## SnTe2 (I41/amd), neutral Te vacancy, 24-atom cell
DFT-PBEsol results
mean outward NN displacement Δr around the defect: 0.176 angstrom
displacement d_max of the most displaced host atom: 0.299 angstrom

## ScIn2GaN4 (P3m1), neutral Ga_{Sc}, supercell of 32 atoms
DFT-PBEsol results
mean outward NN displacement Δr around the defect: -0.090 angstrom
displacement d_max of the most displaced host atom: 0.093 angstrom

## In2GaAlO6 (R3), neutral In_{Al}, supercell of 40 atoms
DFT-PBE results
mean outward NN displacement Δr around the defect: 0.172 angstrom
displacement d_max of the most displaced host atom: 0.226 angstrom

## Fe (I4/mmm), neutral Fe vacancy, under -1% of biaxial strain in the (001) plane, 32-atom cell
DFT-PBE results
mean outward NN displacement Δr around the defect: -0.022 angstrom
displacement d_max of the most displaced host atom: 0.057 angstrom

## ZrNi5 (F-43m), neutral V_{Ni} (6-fold site), supercell of 24 atoms
DFT (LDA) results
mean outward NN displacement Δr around the defect: -0.058 angstrom
displacement d_max of the most displaced host atom: 0.072 angstrom

## HfSnS4 (P-3m1), neutral V_{Hf}, supercell of 24 atoms
rev-vdW-DF2 results
mean outward NN displacement Δr around the defect: -0.011 angstrom
displacement d_max of the most displaced host atom: 0.063 angstrom

## ZrSiC2 (P3m1), neutral V_{Zr} (site 2 of 3), supercell of 36 atoms
DFT-PBEsol results
mean outward NN displacement Δr around the defect: 0.070 angstrom
displacement d_max of the most displaced host atom: 0.191 angstrom

## ZnSiAs2 (I212121), neutral Zn vacancy, under -1% of biaxial strain in the (100) plane (on the ordered crystal's own axes), 32-atom cell
DFT-PBEsol results
mean outward NN displacement Δr around the defect: -0.260 angstrom
displacement d_max of the most displaced host atom: 0.275 angstrom

## ZrWS3Se (P3m1), neutral S_{Se}, supercell of 24 atoms
rev-vdW-DF2 results
mean outward NN displacement Δr around the defect: -0.079 angstrom
displacement d_max of the most displaced host atom: 0.226 angstrom

## Pt2Pd2GeSi (Pmmm), neutral Pt_{Si}, supercell of 24 atoms
DFT-r2SCAN results
mean outward NN displacement Δr around the defect: 0.137 angstrom
displacement d_max of the most displaced host atom: 0.365 angstrom

## In2Ga3AlP6 (P3m1), neutral Ga vacancy (site 2 of 3), 36-atom cell
DFT-PBEsol results
mean outward NN displacement Δr around the defect: -0.082 angstrom
displacement d_max of the most displaced host atom: 0.203 angstrom

## Cd6Se5Te (P1), neutral Se vacancy (site 5 of 5), 24-atom cell
DFT-r2SCAN results
mean outward NN displacement Δr around the defect: -0.240 angstrom
displacement d_max of the most displaced host atom: 1.224 angstrom

## MnCoNi6 (P4/mmm), neutral V_{Ni} (next to 4 Mn and 8 Ni), supercell of 32 atoms
DFT-PBEsol results
mean outward NN displacement Δr around the defect: -0.025 angstrom
displacement d_max of the most displaced host atom: 0.105 angstrom

## NbSSe (P-6m2), neutral V_{Nb} (site 1 of 3), supercell of 36 atoms
PBE+D3(BJ) results
mean outward NN displacement Δr around the defect: -0.099 angstrom
displacement d_max of the most displaced host atom: 0.099 angstrom

## SnSSe (I41md), neutral V_{S}, supercell of 24 atoms
DFT-PBEsol results
mean outward NN displacement Δr around the defect: 0.103 angstrom
displacement d_max of the most displaced host atom: 0.490 angstrom

## MgZnO2 (R-3m), neutral Mg_{Zn}, supercell of 32 atoms
DFT-PBE results
mean outward NN displacement Δr around the defect: -0.027 angstrom
displacement d_max of the most displaced host atom: 0.030 angstrom

## Ba2Hf7O16 (R-3), neutral V_{Hf} (6-fold site), supercell of 25 atoms
DFT-PBEsol results
mean outward NN displacement Δr around the defect: 0.210 angstrom
displacement d_max of the most displaced host atom: 0.240 angstrom

## K2Ag2SeTe (P4mm), neutral V_{K} (next to 4 Ag, 4 Se and 1 Te), supercell of 24 atoms
DFT-PBEsol results
mean outward NN displacement Δr around the defect: -0.064 angstrom
displacement d_max of the most displaced host atom: 0.179 angstrom

## PtCuAl4 (I422), neutral Al_{Pt}, supercell of 24 atoms
DFT-r2SCAN results
mean outward NN displacement Δr around the defect: 0.027 angstrom
displacement d_max of the most displaced host atom: 0.110 angstrom

## GeSi2N4 (R3m), neutral Si-on-Ge antisite (6-fold site), 28-atom cell
DFT-PBE results
mean outward NN displacement Δr around the defect: -0.067 angstrom
displacement d_max of the most displaced host atom: 0.071 angstrom

## WMoN2 (Cmce), neutral V_{N} (next to 4 Mo and 2 W), supercell of 32 atoms
DFT-PBE results
mean outward NN displacement Δr around the defect: 0.021 angstrom
displacement d_max of the most displaced host atom: 0.097 angstrom

## Cd2SSe (P3m1), neutral S vacancy, 36-atom cell
DFT-PBE results
mean outward NN displacement Δr around the defect: -0.255 angstrom
displacement d_max of the most displaced host atom: 0.928 angstrom

## Al4PSbAs2 (I-4), neutral Sb_{P}, supercell of 32 atoms
DFT-r2SCAN results
mean outward NN displacement Δr around the defect: 0.199 angstrom
displacement d_max of the most displaced host atom: 0.200 angstrom

## NaLiC2 (C2), neutral V_{C} (site 3 of 3), supercell of 24 atoms
DFT-PBE results
mean outward NN displacement Δr around the defect: -0.213 angstrom
displacement d_max of the most displaced host atom: 0.643 angstrom

## tetragonal SrTiO3, neutral V_{O} (4-fold site), supercell of 40 atoms
DFT-PBEsol results
mean outward NN displacement Δr around the defect: 0.092 angstrom
displacement d_max of the most displaced host atom: 0.228 angstrom

## Mg2Pd3O8 (P63mc), neutral V_{O} (next to 3 Pd), supercell of 26 atoms
DFT-PBEsol results
mean outward NN displacement Δr around the defect: -0.054 angstrom
displacement d_max of the most displaced host atom: 0.059 angstrom

## Pb5S4Te (I4/m), neutral Te_{S}, supercell of 30 atoms
DFT-PBEsol results
mean outward NN displacement Δr around the defect: 0.151 angstrom
displacement d_max of the most displaced host atom: 0.198 angstrom

## YLuO3 (R32), neutral V_{O} (site 2 of 2), supercell of 30 atoms
DFT-PBE results
mean outward NN displacement Δr around the defect: 0.045 angstrom
displacement d_max of the most displaced host atom: 0.073 angstrom

## Pd3In2PCl (R3m), neutral In_{Cl}, supercell of 28 atoms
DFT-PBEsol results
mean outward NN displacement Δr around the defect: -0.101 angstrom
displacement d_max of the most displaced host atom: 0.225 angstrom

## RhNiAs (P4/nmm), neutral V_{Ni}, supercell of 24 atoms
DFT-PBEsol results
mean outward NN displacement Δr around the defect: -0.039 angstrom
displacement d_max of the most displaced host atom: 0.062 angstrom

## Cd2ZnSe2Te (Cm), neutral V_{Cd} (site 4 of 4), supercell of 36 atoms
DFT-PBEsol results
mean outward NN displacement Δr around the defect: -0.253 angstrom
displacement d_max of the most displaced host atom: 0.316 angstrom

## GeSb2SeTe3 (R3m), neutral Te vacancy (next to 6 Sb), under -1.5% of biaxial strain in the (0001) plane (on the ordered crystal's own axes), 28-atom cell
rVV10 results
mean outward NN displacement Δr around the defect: -0.149 angstrom
displacement d_max of the most displaced host atom: 0.672 angstrom